Calculated properties

Formula	Symmetry	Case	Theory	Result
Ru2GaAl	P4/mmm	99Ru Mössbauer spectrum	r²SCAN	Ru isomer shift δ (vs. Ru metal) -0.48 mm/s; Ru quadrupole interaction eQV_zz -0.01 mm/s; V$_{zz}$(Ru) -0.09 ×10²¹ V/m²; Ru-site field-gradient asymmetry parameter 0.00
RuSr$_2$Na$_3$O$_6$	C2/m, no. 12	99Ru Mössbauer spectroscopy	r²SCAN	Ru isomer shift δ (vs. Ru metal) -0.03 mm/s; Ru quadrupole interaction eQV_zz -0.11 mm/s; V$_{zz}$(Ru) -1.44 ×10²¹ V/m²; Ru-site field-gradient asymmetry parameter 0.65
RuMnTaTi	F$\bar{4}$3m, no. 216	99Ru Mössbauer spectroscopy	r²SCAN	Ru isomer shift δ (vs. Ru metal) 0.18 mm/s; Ru quadrupole interaction eQV_zz 0.00 mm/s
PtRhRuMo	Pmmm, no. 47	99Ru Mössbauer spectroscopy	r²SCAN	Ru isomer shift δ (vs. Ru metal) -0.14 mm/s; Ru quadrupole interaction eQV_zz -0.10 mm/s; V$_{zz}$(Ru) -1.31 ×10²¹ V/m²; Ru-site field-gradient asymmetry parameter 0.42